{"compound": "MoSi2-type AlAu2", "system": "+1% (001) biaxial strain", "method": "rSCAN", "D(E) averaged from about 0.2 eV below to about 0.2 eV above EF [states/eV per atom]": 0.237, "average electron speed at the Fermi level [10⁵ m/s]": 12.02}
{"compound": "IrMoO6Ru", "space_group": "P3m1, no. 156", "system": "+1% (0001) biaxial strain", "method": "revTPSS", "D(E) averaged from about 0.2 eV below to about 0.2 eV above EF [states/eV per atom]": 0.253, "spin polarization P close to the Fermi level [%]": 0.38, "maximum atom-resolved spin moment [μB]": 1.650}
{"compound": "CuInPt2", "space_group": "I4/mmm, no. 139", "method": "DFT (PBEsol)", "D(E) averaged from about 0.2 eV below to about 0.2 eV above EF [states/eV per atom]": 0.281, "average electron speed at the Fermi level [10⁵ m/s]": 9.510, "G_VRH [GPa]": 62.47, "Hill Young's modulus EH [GPa]": 169.6, "elastic tensor component C11 [GPa]": 254.4, "elastic tensor component C12 [GPa]": 167.4}
{"compound": "AgIrTi2", "space_group": "P4/mmm, no. 123", "system": "with the lattice vectors of Sc2IrAg", "method": "r2SCAN meta-GGA", "D(E) averaged from about 0.2 eV below to about 0.2 eV above EF [states/eV per atom]": 0.982, "average electron speed at the Fermi level [10⁵ m/s]": 2.430}